| Formula | Symmetry | System | Theory | Result | lab value |
|---|---|---|---|---|---|
| hexagonal Li3As | P6/mmm | (11-20) surface plane, 6.8 Å film | PBE | calculated minimum direct band gap 0.986 eV | - |
| α-quartz BeF2 | - | neutral F-site vacancy, 27-atom cell, Be-rich | PBE | formation energy E_f 2.17 eV | - |
| wurtzite CdO | - | (11-20) surface plane, 3.6 Å film | HSE03 | calculated E_g 2.32 eV | bulk CdO (Fm-3m): optical gap 2.5 eV (direct) |
| GaS | - | sheet | HSE06@PBE | electron affinity 3.44 eV | - |
| monoclinic ReMoS2Se2 | C2/m | - | PBE+D3(BJ) | calculated E_g 0.00 eV | - |
| hexagonal GeC | P-6m2 | 2D sheet, 3 layers | AM05 | calculated E_g 1.54 eV | - |
| Cu4ZnHgSi2Se8 | C2 | - | PET-OMAD-S (machine-learned potential) | G_Hill 26.52 GPa; Young's modulus (Voigt–Reuss–Hill average) 70.41 GPa; maximum phonon frequency at Γ (simulation cell) 394.3 1/cm; Cu2HgSiSe4–Cu2ZnSiSe4 mixing energy (I-4 endmembers as reference) 3.640 meV atom⁻¹ | - |
| InGaSeTe | P3m1 | sheet, 2 layers | PBE+D3(BJ) | cleavage energy E_cl 0.34 J/m² | - |